Computed values

Calculations on an O atom (bonded to 3 Ga and 1 Zn; 3.28 Å from the defect) at an O vacancy holding one H (charge +1; as H on metal; the missing O was bonded to 2 In and 1 Zn; nearest metals In at 2.1 Å, In at 2.1 Å, Zn at 2.3 Å, Ga at 2.9 Å and Zn at 3.1 Å) in amorphous InGaZnO4 with DFT-r2SCAN (remark: such values missed their lab check; a learned potential made the glass; the structure isn't a minimum in HSE06) yield a C_Q(¹⁷O) of 4.09 MHz and an electric-field-gradient (EFG) asymmetry η of 0.88.